Formula	Space group	Theory	Remark	Formation energy [eV/atom]
Nb3CoC4	Pm-3m	r2SCAN	-	-0.26
Ta$_{2}$SnSe$_{4}$	Imm2	PBEsol	-	-0.73
NbNi$_{2}$	I4/mmm	r²SCAN+rVV10	doubtful: it includes the strain energy of another functional's geometry	-0.21
Cr$_{2}$HfVN$_{4}$	R3m	HSE06	doubtful: it includes the strain energy of another functional's geometry	-1.08
In$_{2}$GaAl$_{2}$Sb$_{5}$	I$\bar{4}$m2	MS0	doubtful: it includes the strain energy of another functional's geometry	-0.17
Mg$_{3}$V$_{2}$O$_{8}$	Cmce	WC	doubtful: it includes the strain energy of another functional's geometry	-2.65
Cr$_{3}$Ni$_{12}$Zn	P4/mmm	LDA	doubtful: it includes the strain energy of another functional's geometry	-0.04
Zn4Se2STe	I-42m	HSE06	-	-0.80
In2GaAl2As5	Imm2	LDA	doubtful: it includes the strain energy of another functional's geometry	-0.34
Y$_{5}$NiAu$_{4}$	P4/mmm	SevenNet-l3i5 (machine-learned potential)	-	-0.77
Ba2Pt2Au2BiAsSb2	Pm	rSCAN	doubtful: it includes the strain energy of another functional's geometry	-0.74
ScTiN	Pnma	PET-OMAD-S (machine-learned potential)	-	-1.42
RuCo$_{2}$NiPtAl$_{5}$	Amm2	SOGGA	doubtful: it includes the strain energy of another functional's geometry	-0.69
Li2Ba2BiSb	Imma	r2SCAN	-	-1.10
Ni3Sn-type La$_{3}$Al	-	SevenNet-0 (machine-learned potential)	-	-0.22
Ge$_{5}$S$_{2}$Se$_{2}$Te	R3m	LDA	doubtful: it includes the strain energy of another functional's geometry	-0.22
Ti$_{2}$Ru$_{6}$C	Fm$\bar{3}$m	r2SCAN	-	-0.32
Mg2Pd2Pt4B	I4/mmm	optB86b-vdW	doubtful: it includes the strain energy of another functional's geometry	-0.65
CoAgCu$_{5}$	R3m	r2SCAN	-	0.13
Fe2USi2	I4/mmm	r2SCAN	doubtful	-0.44
HgSbAs	R3m	TM	doubtful: it includes the strain energy of another functional's geometry	0.08
Ag$_{2}$In	I4$_{1}$/amd	vdW-DF2	doubtful: it includes the strain energy of another functional's geometry	0.17
V$_{2}$FeNi$_{3}$Zn$_{6}$	I4mm	r2SCAN	doubtful	-0.13
BiSbTe$_{3}$	Pmn2$_{1}$	r²SCAN+D3(BJ)	-	-0.16